Simulation summary

pristine Ta(110), surface Ta atom (bonded to H and 10 Ta; level with the adsorbate-free surface's top heavy atom; one of 2 alike) beside reacted HF (split into F (on Ta) and H (on Ta)), adsorbate coverage of 0.81 per nm²; r²SCAN+rVV10 (remark: other products may be lower); Ta–H bond length 2.01 Å; smallest bonded Ta–Ta distance 2.77 Å; maximum Ta–Ta bond length 3.30 Å